[DD-PBE0 on HSE06 geometries] monoclinic HfO2 (P21/c), Ru on Hf's site, charge +1, spin 3/2, about C1 symmetry, nucleus: Ru with 6 O at 1.87 to 2.06 Å, part of the defect and with the most spin (remark: not checked against measurements): quadrupole coupling eQVzz/h of ¹⁰¹Ru = 57.7 MHz
[PBEsol at r2SCAN's lattice] 4H-silicon carbide, nitrogen–oxygen defect pair (N_i–O_i), 4H polytype, charge +1, Cs symmetry, local vibrational mode: the 2nd highest of 5 found about its light atoms: harmonic wavenumber = 1099 cm-1
[rev-vdW-DF2//r2SCAN+rVV10] Br-exchanged Si(110):H (one H per top Si atom) with 4.8 H per nm² converted to Br, removal of one surface atom as SiBr4(g), 1.25 nm² supercell (remark: not checked against measurements; an upper bound): removal energy (at the easiest site found, with any ligands taken from the surface) = 5.82 eV
[LAK + Boltzmann transport with a constant mean free path] tetragonal LaPd2Al2 (P4/nmm), r2SCAN-relaxed structure (remark: not checked against measurements): transverse orbital magnetoresistance Δρ/ρ (averaged over three axes, with field times mean free path at 100 T nm) = 2.9 %, transverse orbital magnetoresistance Δρ/ρ (averaged over three axes, with field times mean free path at 1000 T nm) = 71 %, longitudinal orbital magnetoresistance Δρ/ρ (averaged over three axes, with field times mean free path at 100 T nm) = 1.4 %, longitudinal orbital magnetoresistance Δρ/ρ (averaged over three axes, with field times mean free path at 1000 T nm) = 25 %
[transition-state theory with Eckart tunneling on PBE0-D3(BJ)//ωB97X-D3(BJ)] gas-phase abstraction Ir(EtCp)(chd) + CH3 → Ir(cyclo[CH2CHCHCHCHCH])(EtCp) + CH4, chd: 1,3-cyclohexadiene (remark: not checked against measurements): log10 of the rate constant in cm³ molecule⁻¹ s⁻¹ (100 °C, high-pressure limit) = -15.9, log10 of the rate constant in cm³ molecule⁻¹ s⁻¹ (200 °C, high-pressure limit) = -15.5, log10 of the rate constant in cm³ molecule⁻¹ s⁻¹ (300 °C, high-pressure limit) = -15.1, log10 of the rate constant in cm³ molecule⁻¹ s⁻¹ (400 °C, high-pressure limit) = -14.8
[RPBE//rev-vdW-DF2] cyclo[C(CH2CH3)(SiI2)CHCHCHCH]* dissociation to (EtCp)* and SiI2* over Ru/Si-terminated RuSi(110) in the CsCl structure: activation barrier from the adsorbed reactant = 1.22 eV
[B3LYP-D4/C-PCM] third transition state in the aqueous cleavage of the Si-N bond of Si(OH)2F-NHSiH3 (a cluster model of silicon nitride) by F⁻, 3 further explicit waters, etchant at 1 mol/L, associative path; at this point: H transfer: Si-N distance (bond to the leaving group) = 2.031 Å, magnitude of the imaginary frequency = 749 cm-1
[r2SCAN+rVV10] a free-standing (110) film of 8 cation layers cut from polar orthorhombic (Pca21) ZrO2, polar axis c, with 3 NH3 taken up on each face per 37 Å² cell (remark: not checked against measurements): mean cation Bader charge in cation layer 1 (counted from the surface, mean of both faces) = 2.64 e, mean cation Bader charge in cation layer 2 (counted from the surface, mean of both faces) = 2.67 e, mean cation Bader charge in cation layer 3 (counted from the surface, mean of both faces) = 2.68 e, mean cation Bader charge in cation layer 4 (counted from the surface, mean of both faces) = 2.68 e